Calculated properties

| Formula | Space group | Case | Method | Remark | Result |
|---|---|---|---|---|---|
| yttrium boride YB6 | Pm-3m | +2% biaxial strain in the (110) plane, other dimensions held | MVS | - | density of electronic states g(E) within roughly 0.2 eV on either side of the Fermi level 0.119 states/eV per atom |
| La5CoSn | P4/mmm | -3.6% biaxial strain in the (001) plane | DFT-LDA | - | 589 nm reflectivity 61.03 %; n(589 nm) 2.733; absorption index k at 589 nm 3.757; n(193 nm) 0.663; absorption index k at 193 nm 2.099 |
| WCoFe6 intermetallic | Fmmm | - | HSE06 hybrid DFT | doubtful: it includes the strain energy of another functional's geometry | heat of formation 0.53 eV per atom |
| InAl3P3Sb | Pmm2 | +1% uniaxial strain along [001] | DFT (PBEsol) | - | calculated smallest direct gap 0.844 eV |
| titanium vanadium fluoride TiVF6 | I4/mmm | - | PET-OMat-S (machine-learned potential) | - | θ_D from elastic constants 494.5 K |
| MnAl intermetallic | Pm-3m | spins parallel | r2SCAN meta-GGA | doubtful | volume per atom 13.9 Å^3/atom |
| In2GaAl2As5 | I-4m2 | - | B3LYP | - | calculated band gap 1.61 eV |
| RbLiZrF6 | P312 | - | HSE06 hybrid DFT | - | volume per atom 17.6 Å^3/atom |
| lanthanum osmium iridium silicide La2OsIrSi4 | Amm2 | - | SevenNet-0 (machine-learned potential) | without LO-TO splitting | highest Γ-point phonon frequency 326 cm-1 |
| Ti5In3 intermetallic | Cmmm | - | MGGAC | - | density of electronic states g(E) within roughly 0.2 eV on either side of the Fermi level 1.025 states/eV per atom |
| indium gallium antimonide In7GaSb8 | P-4m2 | +1.6% uniaxial strain along [110], other dimensions held | r2SCAN meta-GGA | - | calculated band gap 0.00 eV |
| tungsten sulfide WS2 | - | free-standing 2D crystal | HSE06 hybrid DFT | - | calculated smallest direct gap 2.249 eV |
| Ta2W2Ru intermetallic | I4/mmm | - | r2SCAN+rVV10 | - | density of electronic states g(E) within roughly 0.2 eV on either side of the Fermi level 0.677 states/eV per atom |
| BiSbTe2O7 | C2 | - | DFT (PBEsol) | - | volume per atom 15.8 Å^3/atom |
| Sc5SeTe4 | R-3m | - | MS-PBEl | - | volume per atom 24.7 Å^3/atom |
| lead mercury sulfide PbHg2S3 | P3m1 | on the lattice of PbCd2S3 | DFT (PBEsol) | doubtful | hole effective mass m_h* harmonically averaged over directions 0.662 m0 |